Calculations on monoclinic Zn₃AsBr₃ [Pm] with B1WC yield a calculated electronic band gap of 2.1 eV. Calculations on cubic RhCuAl₂ [Fm3̄m] with SCAN yield a density of states within about 0.2 eV of the Fermi energy of 0.331 states/eV per atom and a Fermi velocity averaged over the Fermi surface of 8.897 10⁵ m/s. With SevenNet-l3i5 (machine-learned potential), we obtain for trigonal Ta₄Nb₂C₃ [P31m] a K0 of 247 GPa. With PBEsol+DMFT, we obtain for cubic WFe₃ [Pm3̄m] a max. long-lived d moment (PM state) of 0.634 Bohr magnetons, a maximum short-time (τ = 0) d-shell moment of 1.891 Bohr magnetons and a mass enhancement m*/m of 1.879.